First-principles data

Calculations on ZnMgGeS<sub>4</sub> (Imma, no. 74) with DFT (LDA) yield a volume of 19.0 Å³/atom. Calculations on In3GaSb4 (P-43m) with DFT-PBEsol yield a volume of 33.1 Å³/atom.